First-principles data

An In atom (bonded to 5 O; 2.64 Å from the defect) at an O vacancy holding two H (charge +2; as one H on metal and a hydroxyl; the missing O was bonded to 2 In and 2 Zn; nearest metals In at 2.0 Å, In at 2.2 Å, Zn at 2.2 Å, Zn at 2.3 Å and Ga at 3.4 Å) in InGaZnO₄ (amorphous, low density, 5.24 g/cm³) was studied in r2SCAN meta-GGA (remark: such values missed their lab check, which had only other elements; a learned potential made the glass), where its ¹¹⁵In quadrupolar coupling constant C_Q equals -220 MHz and its asymmetry parameter η of the electric field gradient tensor equals 0.87.